DFT results

β-Si₃N₄(0001) surface with 6.0 NH₂ and 6.0 NH groups per nm², N atom (in CH5GaN; bonded to 2 H and Ga; accepting 2 H bonds from N, donating an H bond to N) of the adsorbed product of the step N-GaMe2* + NH3 → N-GaMe(NH2)* + CH4 (earlier: GaMe3 binds at N-H and loses Me as CH4), adsorbate coverage of 0.67 per nm²; r2SCAN ΔSCF on r2SCAN+rVV10 geometries (remark: its lab check passed, but had no case like this; the product may have lower forms); E_B(N 1s) (adsorbate-free surface E_vac = 0, calibrated to one experimental line): 401.23 eV; ΔBE(N 1s) vs. the substrate peak: 0.81 eV; initial-state N 1s chemical shift referenced to the substrate signal: 0.21 eV; core-hole screening contribution to the N 1s BE shift relative to the substrate signal: 0.60 eV